{"compound": "InGaZnO4 (IGZO)", "space_group": "P2/m", "system": "(W_{In}–F_{i}) defect complex, row-ordered Ga/Zn, charge state +1, S = 1/2, at the In site coordinated by 6 O (average distance 2.19 Å), approximately Cs symmetry", "method": "HSE06", "remark": "sensitive to the k-mesh", "total net spin on fluorine atoms [electrons]": 0.00, "total net spin on gallium atoms [electrons]": 0.00, "total net spin on indium atoms [electrons]": 0.04, "total net spin on oxygen atoms [electrons]": 0.18, "total net spin on tungsten atoms [electrons]": 0.77, "total net spin on zinc atoms [electrons]": 0.00}
{"compound": "c-indium oxide", "system": "(Zn_{In}–F_{i}) defect complex, q = -1, S = 1/2, 6-fold coordinated In site with a mean O–In distance of 2.18 Å, approximate C1 symmetry", "method": "HSE06", "total net spin on fluorine atoms [electrons]": 0.05, "total net spin on indium atoms [electrons]": -0.01, "total net spin on oxygen atoms [electrons]": 0.96, "total net spin on zinc atoms [electrons]": 0.00}